TcSn15Ge31Si16O (space group #1) was studied in HSEsol, where its heat of formation equals 0.05 eV atom⁻¹.